Computed values

ordered HgS0.5Te0.5 in P-4m2, using the Cd2STe cell parameters
functional: PET-OMat-S (machine-learned potential)
lowest optical-branch frequency at the BZ center (negative for an imaginary mode): 14.17 1/cm

Mo3ReS8 in P-6m2
functional: WC
remark: doubtful
maximum local spin moment: 0.000 μ_B

ThSb2 in P4/nmm, +1.5% biaxial strain parallel to (110), zero out-of-plane strain
functional: DFT-LDA
mean density of states in a window of roughly ±0.2 eV centred on EF: 0.399 states/eV per atom

ordered Rb0.5K0.5H in P4/mmm
functional: PBE+SOC
remark: without LO-TO splitting
highest phonon wavenumber at q = 0 (without LO–TO splitting): 624 1/cm